DFT results

AuGeP₂ (110) [No. 122], 9.8 Å thick layer
functional: HSE06
calculated band gap: 0.00 eV

Li₂HgSiSe₄ (100) [No. 121], 8.6 Å thick layer
functional: LDA
calculated band gap: 0.35 eV

CsNa2H3 [Immm], neutral H vacancy (4-fold site), 30-atom cell
functional: r²SCAN
mean outward shift of the defect site's first shell of neighbours: 0.075 Å
largest shift of a host atom: 0.095 Å

Hf₂TiSe₂Te₄, Br_Te (next to 3 Hf) in a sheet, 1 of 12 replaced
functional: GGA-PBEsol
substitution energy: -1.07 eV

Ag₃Al [No. 15], V_Ag× (next to 8 Ag and 4 Al), 32-atom simulation cell, Ag-rich chemical potentials
functional: r²SCAN
formation energy: 0.79 eV

NaN3 [R-3m], (10-10) surface, 8.4 Å film
functional: HSE12s
calculated band gap: 2.92 eV

CrPd14Ag [P4/mmm]
functional: SCAN+rVV10
density of states within about 0.4 eV of the Fermi level: 1.210 states/eV per atom
spin polarisation near the Fermi level: 30.68 %
largest spin moment on one atom: 3.316 μB

AgCu2 [I4/mmm]
functional: r²SCAN
volume: 13.5 Å³ per atom

W₂Se₃Te [No. 6]
functional: LDA
remark: doubtful: it includes the strain energy of another functional's geometry
formation energy: -0.34 eV per atom

Sc₇Si₂Te₂ [No. 44], In_Si, 1 of 6 replaced
functional: r²SCAN
lattice constant a: 4.040 Å
lattice constant b: 13.85 Å
lattice constant c: 8.851 Å
mean distance from the doped site to its 9 nearest neighbours: 2.999 Å
change in volume per atom: 1.648 %

AuAlSe2 [C2/m]
functional: HSE06
lattice constant a: 6.515 Å
lattice constant b: 3.762 Å
lattice constant c: 7.814 Å
density: 6.896 g/cm³
mean distance to the nearest neighbour: 2.450 Å
mean distance from Se to its 4 nearest neighbours: 2.516 Å

MnTe₂S₆ [No. 12]
functional: rVV10
net magnetic moment: 0.33 μB per atom

BiSe₂Cl₄ [No. 2]
functional: HSE06+D3
density: 3.867 g/cm³
mean distance to the nearest neighbour: 2.555 Å
lattice constant a: 7.298 Å
lattice constant b: 7.229 Å
lattice constant c: 8.708 Å
mean distance from Se to its 2 nearest neighbours: 2.288 Å

BaSrIrGa [R3m]
functional: LDA
density of states within about 0.2 eV of the Fermi level: 0.849 states/eV per atom
mean Fermi velocity: 2.565 10⁵ m/s

BSe [No. 160], 2D sheet, 1 layer thick
functional: r2SCAN+D3(BJ)
formation energy: -0.16 eV per atom

Y₆MnSn₂, slab model of the (101̄0) surface, thickness: approx. 14 Å, indexing: ordered cell
functional: PBEsol+DMFT
largest lasting moment of a d shell in the paramagnet: 1.142 μB
largest instantaneous moment of a d shell: 2.514 μB
mass enhancement of the quasiparticles: 1.206

Cd₄ZnS₃Se₂ (010) [No. 8], 6.2 Å thick layer
functional: vdW-DF-cx
remark: doubtful: it includes the strain energy of another functional's geometry
surface energy: 0.55 J/m²

Zr₂Rh₂Au [No. 127], Nb_Zr, 1 of 12 replaced
functional: r²SCAN
density of states within about 0.4 eV of the Fermi level: 0.642 states/eV per atom

Hf₃Ge₂ [No. 127], Mg_Ge, 1 of 12 replaced
functional: vdW-DF-cx
density of states within about 0.4 eV of the Fermi level: 0.706 states/eV per atom

LaPdAuSn₂ [No. 11]
functional: GGA-PBEsol
remark: without LO-TO splitting
highest zone-center phonon frequency: 211 cm⁻¹

CaAl2O4 [P21/m], H substituting for O (site 3 of 4), 6.25% H
functional: DD-RSH-CAM
remark: doubtful
calculated gap between filled and empty levels: 2.537 eV

RbFeS₂O₈ [No. 147], Fe_S×, 36-atom supercell, referenced to the pure elements
functional: HSE06
remark: not the ground state; doubtful: it includes the strain energy of another functional's geometry
formation energy: 4.73 eV

Hf₂Ta₅C₇ [No. 166], W_Ta (site 1 of 3), 20% W doping
functional: SCAN+rVV10
density of states within about 0.4 eV of the Fermi level: 0.274 states/eV per atom

Pt₅Pd [No. 123], Bᵢ×, 24-atom simulation cell, Pt-rich chemical potentials
functional: HSE06
remark: doubtful: it includes the strain energy of another functional's geometry
formation energy: -1.04 eV